{"formula": "monoclinic AuBr4Rb(001) slab", "sg": "P21/c", "case": "4.4 Å film", "xc": "r2SCAN", "calculated smallest direct gap [eV]": 1.681}
{"formula": "monoclinic Si8TaW3", "sg": "C2/m", "xc": "PBEsol", "atomic volume [Å³ per atom]": 14}
{"formula": "L10 IrNb", "xc": "r2SCAN-L", "DOS within ~0.4 eV of EF [states/eV per atom]": 0.857}
{"formula": "monoclinic Ge3Mg2O8", "sg": "C2/m", "xc": "WC", "hole effective mass (harmonic mean over directions) [mₑ]": 2.568}
{"formula": "trigonal S4Se6Sn4Zr", "sg": "P3m1", "case": "V(S) (q = 0) (site 3 of 4), 45-atom cell", "xc": "HSE06+D3(BJ)", "calculated largest eigenvalue gap in the neighborhood of the Fermi level [eV]": 1.202, "calculated gap between the highest occupied and lowest unoccupied levels [eV]": 1.202}
{"formula": "hexagonal NbS6Se2W3", "sg": "P-6m2", "xc": "r2SCAN+rVV10", "lattice parameter along the a axis [Å]": 3.233, "lattice parameter c [Å]": 25.22}
{"formula": "TaRhGe", "sg": "Pnma", "case": "(010) surface, 7.7 Å film", "xc": "HSE06", "workfunction [eV]": 4.7}
{"formula": "hexagonal B8Cd3Mg", "sg": "P6/mmm", "xc": "OFR2", "atomic volume [Å³ per atom]": 11}
{"formula": "CaZnIn", "sg": "Pnma", "case": "neutral In-on-Zn antisite, 24-atom cell", "xc": "HSE06", "DOS within ~0.4 eV of EF [states/eV per atom]": 0.322}
{"formula": "hexagonal CoCu3(11-20) slab", "sg": "P-6m2", "case": "6.2 Å film", "xc": "EAM (force field)", "surface energy per unit area [J/m^2]": 1.8}
{"formula": "tetragonal MnNi3(100) slab", "sg": "I4/mmm", "case": "3.5 Å film", "xc": "HSE06", "remark": "doubtful", "workfunction [eV]": 4.2}
{"formula": "hexagonal BaSe3Ta", "sg": "P63/mmc", "xc": "AM05", "DOS within ~0.4 eV of EF [states/eV per atom]": 0.386}
{"formula": "IrO6Ru2", "case": "(0001) thin film, about 8 Å thick ({111} on the underlying cubic axes), with S for the outermost O", "xc": "PBEsol", "workfunction [eV]": 5.0}
{"formula": "SrIn2Bi", "sg": "Pmmn", "case": "(100) surface, 9.7 Å film", "xc": "PBEsol", "DOS within ~0.2 eV of EF [states/eV per atom]": 0.495}
{"formula": "hexagonal Al3FeSi2Zr3(10-10) slab", "sg": "P-62m", "case": "11.4 Å film", "xc": "r2SCAN", "workfunction [eV]": 3.6}
{"formula": "rhombohedral Bi2O6SrZr", "sg": "R3", "case": "Ge(Bi) (site 2 of 2), 1 in 8", "xc": "PBEsol", "total magnetic moment per cell [μ_B]": 1, "maximum local spin moment [μ_B]": 0.155}
{"formula": "KB3H8", "sg": "Cmcm", "xc": "HSE06", "calculated largest eigenvalue gap in the neighborhood of the Fermi level [eV]": 7.010, "calculated gap between the highest occupied and lowest unoccupied levels [eV]": 7.010}
{"formula": "Ge3S2Se", "sg": "P21/m", "xc": "r2SCAN+rVV10", "calculated largest eigenvalue gap in the neighborhood of the Fermi level [eV]": 0.595, "calculated gap between the highest occupied and lowest unoccupied levels [eV]": 0.595}
{"formula": "hexagonal MgSc5", "sg": "P-6m2", "case": "Lu(Sc) (site 1 of 3), 1 in 20", "xc": "r2SCAN", "DOS within ~0.4 eV of EF [states/eV per atom]": 1.578}
{"formula": "monoclinic SSe5Sn5", "sg": "C2/m", "xc": "PET-OMAD-S (machine-learned potential)", "atomic volume [Å³ per atom]": 26}
{"formula": "orthorhombic CuGe4Ir3Sr2", "sg": "C222", "case": "Si(Ge) (site 1 of 3), 1 in 12", "xc": "PET-OMAD-S (machine-learned potential)", "substitution energy E_sub [eV]": -0.5}
{"formula": "tetragonal AgPdZr", "sg": "P4/nmm", "xc": "PBEsol", "DOS within ~0.4 eV of EF [states/eV per atom]": 0.618}
{"formula": "tetragonal Ga2MgTe4(101) slab", "sg": "I-42m", "case": "16.1 Å film", "xc": "OFR2", "CBM depth below vacuum [eV]": 4.2}
{"formula": "Zr4InN3", "sg": "P63/mmc", "case": "neutral Zr vacancy (3-fold site), 48-atom cell", "xc": "BEEF-vdW", "DOS within ~0.4 eV of EF [states/eV per atom]": 0.337}
{"formula": "orthorhombic AuIr5Zn6", "sg": "Immm", "case": "V(Ir) (q = 0) (site 1 of 3), 24-atom cell", "xc": "r2SCAN", "DOS within ~0.4 eV of EF [states/eV per atom]": 0.488}
{"formula": "rhombohedral Au5PtSb6Sn6", "sg": "R3", "case": "close pair", "xc": "HSE06", "DOS within ~0.4 eV of EF [states/eV per atom]": 0.416}
{"formula": "beta-OsP4", "sg": "P-1", "xc": "r2SCAN", "formation energy [eV/atom]": -0.5}
{"formula": "monoclinic Al2Co2Ni3(110) slab", "sg": "C2/m", "case": "9.8 Å film", "xc": "HSE06", "remark": "doubtful: the run may have ended in a false, metastable or unconverged electronic or spin state", "workfunction [eV]": 4.0}
{"formula": "hexagonal AgC2Li(11-20) slab", "sg": "P-6m2", "case": "7.5 Å film", "xc": "LDA", "remark": "doubtful: it includes the strain energy of another functional's geometry", "surface energy per unit area [J/m^2]": 0.3}
{"formula": "Cd2HgSTe2", "sg": "I-4m2", "case": "Sb substituting for S, 1 in 5", "xc": "r2SCAN", "total magnetic moment per cell [μ_B]": 0.980, "maximum local spin moment [μ_B]": 0.288}
{"formula": "NpO2", "sg": "Fm-3m", "xc": "PBEsol+U", "maximum local spin moment [μ_B]": 2.658}
{"formula": "hexagonal AlC2Hf4Se", "sg": "P-6m2", "xc": "PBEsol", "DOS within ~0.4 eV of EF [states/eV per atom]": 0.244}